SrHg3 [P63/mmc], (0001) surface, 7.6 Å film; PBEsol (remark: doubtful); DOS near EF (about ±0.2 eV) 0.710 states/eV per atom
VTaCSe₂ [P3m1], nanosheet, layer count 1; rVV10; ΔEf -0.60 eV/atom
gold indium antimonide (AuInSb) [P3m1]; PBEsol (remark: without LO-TO splitting); ω_max(Γ) 122 cm-1
Nb14WRh [Cmmm], neutral Nb vacancy (site 2 of 6), 32-atom cell, from the pure elements; r²SCAN; E_f 3.04 eV
intermetallic PdAu₃Cu₂In₃ [P6̄2m], (101̄0) surface, film thickness 19.8 Å; PBEsol; surface energy 1.10 J/m^2
hafnium niobium telluride (Hf₂NbTe₆) [C2/m], nanosheet, layer count 1; rVV10; energy of cleavage 0.41 J/m^2
bismuth telluride (BiTe₂) [C2/m], nanosheet, layer count 1; TM; EA 4.12 eV
barium titanium oxide (BaTiO₃) [C2/c], (001) surface, film thickness 8.9 Å; HISS; theoretical energy band gap 5.86 eV [experimental value: bulk BaTiO3 (perovskite): band gap 3.4 eV (thermal gap (electron-hole ionisation enthalpy), extrapolated to 0 K)]
Au4As4SeS3 [P1]; SevenNet-l3i5 (machine-learned potential) (remark: doubtful: it includes the strain energy of another functional's geometry); ΔEf -0.04 eV/atom
barium hafnium sulfide (BaHfS₃) [R3̄c], (101̄0) surface, film thickness 6.1 Å; HSE06; theoretical smallest valence-to-conduction band gap at the same k-point 2.780 eV
Ta3Mo [I4/mmm], (100) surface, 9.2 Å film; HSE06; DOS near EF (about ±0.2 eV) 0.781 states/eV per atom
strontium ruthenium germanide (SrRu₂Ge₂) [I4/mmm], (101) surface, film thickness 4.0 Å; r²SCAN; vacuum work function 4.70 eV
indium gallium zinc oxide (InGaZnO₄) [R3m], In-site Au, 1/4 substitution; r²SCAN; lattice parameter a 3.313 Å; lattice parameter c 25.79 Å; average distance from the dopant site to its 6 nearest neighbors 2.222 Å; per-atom volume change ΔV/V0 0.256 %
NbNiTe5 [Cmcm], sheet, 1 layer; rVV10; vacuum work function 4.92 eV
TaS2H [R3m], sheet, 2 layers; r2SCAN+D3(BJ); ionisation energy 6.53 eV
copper cadmium indium oxide (CuCd₆InO₈) [P4̄2m], neutral vacant Cd site (site 3 of 3), 32-atom supercell; r²SCAN; DOS near EF (about ±0.4 eV) 0.138 states/eV per atom; spin polarization near the Fermi level -68.89 %; net spin magnetisation per cell 2.138 μ_B; highest spin moment of any atom 0.648 μ_B